First-principles data

Crystal & Symmetry & Case & Theory & Remark & Result & experiment \\
\hline
tetragonal YRhAl5 & P4/mmm & - & HSE06 & - & calculated band gap 0.00 eV & - \\
tetragonal YZr2Au & P4mm & - & HISS+SOC & - & calculated band gap 0.00 eV & - \\
tetragonal Nb2VAu2 & I4/mmm & - & r2SCAN & - & resistivity times mean free path, ρλ (along c) 16.07 10⁻¹⁶ Ω m² & - \\
Sc2Hf2O7 & C2/m & - & HSE06 & - & calculated smallest direct gap 6.201 eV & - \\
triclinic NaSr2InI2Br4 & P1 & under 0.5 GPa pressure & LDA & - & volume 34.8 Å³/atom & - \\
LaRuC2 & Cmcm & - & rMS-RPBEl & - & calculated band gap 0.00 eV & - \\
Ba2SrPbPt2O6 & Cm & -0.8% biaxial strain in the (010) plane & PBEsol & without LO-TO splitting & highest zone-center phonon frequency 598 cm-1 & - \\
Al2Co3RhNi2 & Fmmm & - & N12 & doubtful: the cell and its end members may not have kept one structure & energy of mixing from AlCo2Ni and AlRh2Ni in the P4/mmm structure 37.14 meV/atom & - \\
LaRu2SiAs & I4mm & - & r2SCAN & - & volume 18.2 Å³/atom & - \\
B27 titanium monosilicide & - & -0.5% equibiaxial strain in (001) & PBEsol & - & calculated band gap 0.00 eV & unstrained TiSi (Pnma): band gap = 0 eV (metallic, no gap) \\
tetragonal La6Zn4AlGa & I4/mmm & - & AM05 & doubtful: it includes the strain energy of another functional's geometry & formation energy -0.29 eV/atom & - \\
CuAu2Zn & I-4m2 & - & MACE-MPA-0 (machine-learned potential) & - & lowest optical phonon at the zone centre (negative if imaginary) 71.45 cm⁻¹ & - \\